DFT results

Nb2N (space group P-31m, #162), Au_Nb center, chemical-potential range limited by precipitation of the pure elements or by vacancies forming spontaneously, without other compounds as competing phases by PBEsol on r2SCAN geometries (remark: not checked against measurements) -> solution energy (Nb-rich, Au from bulk Au) 3.28 eV, solution energy (N-rich, Au from bulk Au) 1.67 eV
TiAlN2 (space group I41/amd), P trapped at a vacancy of N, P next to 3 Al and 3 Ti, including the vacancy's formation, P taken from P2 gas, removed N referred to the pure element by PBEsol on rescaled r2SCAN geometries (remark: not checked against measurements) -> solution energy (without zero-point energy) 4.12 eV, solution energy (with zero-point energy from r2SCAN) 4.19 eV